Simulation summary

Formula, Theory, Distance to the next valence band [eV]
olivine-type Ca₂GeO₄, DFT-r2SCAN, 0.00